DFT results

clean (110) surface of tungsten, tricarbonyl(cycloheptatriene)molybdenum adsorbed on a full inhibitor layer of butanethiol (bound by BuSH → C4H9S* + ½ H2; 6.1 per nm²), surface cell area 1.48 nm², p = 10 Pa by transition-state theory on rev-vdW-DF2//r2SCAN+rVV10 (remark: not checked against measurements; its electronic state is in doubt; with estimated vibrations) -> log10 of the equilibrium fractional coverage by the intact molecule, ignoring reactions (250 °C) -11.2
clean (0001) surface of ruthenium, tetrakis(dimethylamido)hafnium adsorbed on a full inhibitor layer of p-toluidine (bound by toluidine → C7H8N* + ½ H2; 1.9 per nm²), less one molecule per cell,, surface cell area 1.57 nm², p = 10 Pa by transition-state theory on rev-vdW-DF2//r2SCAN+rVV10 (remark: not checked against measurements; with estimated vibrations) -> log10 of the equilibrium fractional coverage by the intact molecule, ignoring reactions (250 °C) -1.4
4H-SiC(0001), with one OH on each top Si atom, tetrakis(tert-butoxo)hafnium adsorbed, 1.80 nm² cell, gas at 10 Pa by transition-state theory on ωB97M-V//r2SCAN+rVV10 (remark: not checked against measurements; on the hexagonally stacked one of this polytype's two terraces) -> log10 of the equilibrium fractional coverage by the intact molecule, ignoring reactions (250 °C) -7.0
amorphous SiO2 with 4.1 OH per nm², (tert-butylimido)tris(dimethylamido)tantalum adsorbed on a full inhibitor layer of (dimethylamino)trimethylsilane (bound by SiMe3(NMe2) + H* → SiC3H9* + C2H7N; 2.8 per nm²), less one molecule per cell,, 1.45 nm² cell, gas at 10 Pa by transition-state theory on optB88-vdW//r2SCAN+rVV10 (remark: not checked against measurements; one patch of a glass that a learned potential made; the slab has a lower form; with estimated vibrations) -> log10 of the equilibrium fractional coverage by the intact molecule, ignoring reactions (250 °C) -6.5
Cl/NH-terminated β-Si3N4(0001) (6.0 Cl nm⁻², 6.0 NH nm⁻²), bis(cyclopentadienyl)ruthenium adsorbed, surface cell area 1.50 nm², p = 10 Pa by transition-state theory on HSE06-D3(BJ)//r2SCAN+rVV10 (remark: not checked against measurements) -> log10 of the equilibrium fractional coverage by the intact molecule, ignoring reactions (250 °C) -8.2
aminated monoclinic HfO2(001) surface with 3.8 NH2 and 3.8 OH groups per nm² (all in bridging sites), bis(ethylcyclopentadienyl)ruthenium adsorbed, surface cell area 1.06 nm², p = 10 Pa by transition-state theory on rev-vdW-DF2//r2SCAN+rVV10 (remark: not checked against measurements; crowded by its periodic images; the slab has a lower form) -> log10 of the equilibrium fractional coverage by the intact molecule, ignoring reactions (250 °C) -6.9
amorphous-like RuO2 layer on Ru(0001) with 3.8 surface OH per nm² (modelling Ru's native oxide), dimethylbis(methylcyclopentadienyl)hafnium adsorbed, surface cell area 1.57 nm², p = 10 Pa by transition-state theory on rev-vdW-DF2//r2SCAN+rVV10 (remark: not checked against measurements; its electronic state is in doubt; one patch of a glass that a learned potential made) -> log10 of the equilibrium fractional coverage by the intact molecule, ignoring reactions (250 °C) -6.3
Mo(110), with half a layer of O in threefold hollows (2×1), MoCl5 adsorbed on a full inhibitor layer of (dimethylamino)trimethylsilane (bound by SiMe3(NMe2) → SiC3H9* + C2H6N*; 1.1 per nm²), less one molecule per cell,, 1.82 nm² cell, gas at 10 Pa by transition-state theory on r2SCAN+rVV10 (remark: not checked against measurements; with estimated vibrations) -> log10 of the equilibrium fractional coverage by the intact molecule, ignoring reactions (400 °C) 0.0
clean (111) surface of rhodium, tricarbonyl(trimethylenemethane)ruthenium adsorbed on a full inhibitor layer of (dimethylamino)trimethylsilane (bound by SiMe3(NMe2) → SiC5H14N* + ½ H2; 2.0 per nm²), surface cell area 0.99 nm², p = 10 Pa by transition-state theory on optB88-vdW//r2SCAN+rVV10 (remark: not checked against measurements; its electronic state is in doubt; r2SCAN+rVV10's magnetism here may be an artefact; with estimated vibrations) -> log10 of the equilibrium fractional coverage by the intact molecule, ignoring reactions (250 °C) -5.6
hydroxylated monoclinic ZrO2(-111), with 4.5 bridging OH per nm², bis(acetylacetonato)dicarbonylruthenium adsorbed, 1.33 nm² cell, gas at 10 Pa by transition-state theory on rev-vdW-DF2//r2SCAN+rVV10 (remark: not checked against measurements; crowded by its periodic images; includes a rearrangement of the surface; the adsorbed molecule has a nearly broken bond) -> log10 of the equilibrium fractional coverage by the intact molecule, ignoring reactions (250 °C) -2.4
amorphous WO3 with 4.1 OH per nm² (a model of tungsten's native oxide), MoCl5 adsorbed on a full inhibitor layer of ethanol (bound by EtOH + OH* → C2H5O* + H2O; 3.4 per nm²), 1.46 nm² cell, gas at 10 Pa by transition-state theory on optB88-vdW//r2SCAN+rVV10 (remark: not checked against measurements; one patch of a glass that a learned potential made; with estimated vibrations) -> log10 of the equilibrium fractional coverage by the intact molecule, ignoring reactions (400 °C) -5.4
bare Cu(111), (cyclopentadienyl)trimethoxohafnium adsorbed on a full inhibitor layer of aniline (bound by aniline → C6H6N* + ½ H2; 5.4 per nm²), less one molecule per cell,, 1.48 nm² cell, gas at 10 Pa by transition-state theory on optB88-vdW//r2SCAN+rVV10 (remark: not checked against measurements; with estimated vibrations) -> log10 of the equilibrium fractional coverage by the intact molecule, ignoring reactions (250 °C) -8.2
amorphous InGaZnO4 with 6.9 OH/nm², tetrakis(tert-butoxo)hafnium adsorbed, surface cell area 2.33 nm², p = 10 Pa by transition-state theory on r2SCAN+rVV10 (remark: not checked against measurements; includes a rearrangement of the surface; one patch of a glass that a learned potential made; the adsorbed molecule has a nearly broken bond; the slab has a lower form) -> log10 of the equilibrium fractional coverage by the intact molecule, ignoring reactions (250 °C) 0.0
amorphous TiO2 with 4.1 OH per nm², carrying the product of O-H* + Mo(PhEt)2 → O-Mo(PhEt)(PhEt·H)*, H2 adsorbed, 1.46 nm² cell, gas at 10 Pa by transition-state theory on HSE06-D3(BJ)//r2SCAN+rVV10 (remark: not checked against measurements; one patch of a glass that a learned potential made; the precursor's own reaction is doubtful) -> log10 of the equilibrium fractional coverage by the intact molecule, ignoring reactions (250 °C) -6.8
clean TiN(100), tricarbonyl(cycloheptatriene)molybdenum adsorbed on a full inhibitor layer of trimethoxy(propyl)silane (bound by Si(nPr)(OMe)3 → SiC5H13O2* + CH3O*; 1.7 per nm²), less one molecule per cell,, surface cell area 1.78 nm², p = 10 Pa by transition-state theory on optB88-vdW//r2SCAN+rVV10 (remark: not checked against measurements; with estimated vibrations) -> log10 of the equilibrium fractional coverage by the intact molecule, ignoring reactions (250 °C) 0.0
Si(100)-(2×1), with one H on each dimer atom, carrying the product of Si-H* + Ru(cymene)(chd) → Si-Ru(cymene)(chd·H)*, H2 adsorbed, 1.18 nm² cell, gas at 10 Pa by transition-state theory on r2SCAN+rVV10 (remark: not checked against measurements; the precursor's own reaction is doubtful) -> log10 of the equilibrium fractional coverage by the intact molecule, ignoring reactions (250 °C) -7.0
bare Pt(111), H2O adsorbed on a full inhibitor layer of acetic acid (bound by AcOH → C2H3O2* + ½ H2; 7.2 per nm²), 1.67 nm² cell, gas at 10 Pa by transition-state theory on optB88-vdW//r2SCAN+rVV10 (remark: r2SCAN+rVV10 missed its lab check on layers' densities and losses; includes a rearrangement of the surface) -> log10 of the equilibrium fractional coverage by the intact molecule, ignoring reactions (250 °C) -6.8
Si0.5Ge0.5(100) with OH on the Si end and H on the Ge end of each dimer, placed on alternate sides of the row, bis(ethylcyclopentadienyl)ruthenium adsorbed on a full inhibitor layer of (dimethylamino)trimethylsilane (bound by SiMe3(NMe2) + H* → SiC3H9* + C2H7N; 3.3 per nm²), less one molecule per cell,, surface cell area 1.22 nm², p = 10 Pa by transition-state theory on r2SCAN+rVV10 (remark: not checked against measurements; one random arrangement of the alloy; with estimated vibrations) -> log10 of the equilibrium fractional coverage by the intact molecule, ignoring reactions (250 °C) -6.3
amorphous MoO3 with an OH density of 4.1 nm⁻², as a model of native Mo oxide, bis(ethylcyclopentadienyl)ruthenium adsorbed on a full inhibitor layer of (dimethylamino)trimethylsilane (bound by SiMe3(NMe2) + H* → SiC3H9* + C2H7N; 2.7 per nm²), surface cell area 1.46 nm², p = 10 Pa by transition-state theory on HSE06-D3(BJ)//r2SCAN+rVV10 (remark: not checked against measurements; one patch of a glass that a learned potential made; with estimated vibrations) -> log10 of the equilibrium fractional coverage by the intact molecule, ignoring reactions (250 °C) -6.8
uncovered cubic TaN(100) in a distorted form, MoCl5 adsorbed on a full inhibitor layer of bis(dimethylamino)dimethylsilane (bound by SiMe2(NMe2)2 → SiC4H12N* + C2H6N*; 1.3 per nm²), less one molecule per cell,, surface cell area 1.54 nm², p = 10 Pa by transition-state theory on rev-vdW-DF2//r2SCAN+rVV10 (remark: not checked against measurements; its electronic state is in doubt; the ideal slab's distortion is peculiar to this cell; with estimated vibrations) -> log10 of the equilibrium fractional coverage by the intact molecule, ignoring reactions (400 °C) 0.0
amorphous Al2O3 with 7.2 OH/nm², MoCl5 adsorbed on a full inhibitor layer of 1,2-ethanedithiol (bound by ethanedithiol + OH* → C2H5S2* + H2O; 2.7 per nm²), surface cell area 1.11 nm², p = 10 Pa by transition-state theory on optB88-vdW//r2SCAN+rVV10 (remark: not checked against measurements; one patch of a glass that a learned potential made; the reference layer relaxed to a lower form; the slab has a lower form; with estimated vibrations) -> log10 of the equilibrium fractional coverage by the intact molecule, ignoring reactions (400 °C) -4.0
clean (0001) surface of cobalt, bis(ethylcyclopentadienyl)ruthenium adsorbed on a full inhibitor layer of trimethoxy(propyl)silane (bound by Si(nPr)(OMe)3 → SiC6H15O3* + ½ H2; 1.4 per nm²), surface cell area 1.47 nm², p = 10 Pa by transition-state theory on rev-vdW-DF2//r2SCAN+rVV10 (remark: not checked against measurements; the inhibitors move aside, over an unknown barrier; with estimated vibrations) -> log10 of the equilibrium fractional coverage by the intact molecule, ignoring reactions (250 °C) -7.7